First-principles data

- amorphous InGaZnO4 of low density (5.24 g/cm³), Zn atom (bonded to 4 O at 1.87 to 2.02 Å), defect-free, quenched sample 3: HSE06 on r2SCAN geometries (remark: such values missed their lab check; a learned potential made the glass) quadrupole coupling C_Q of ⁶⁷Zn 30.4 MHz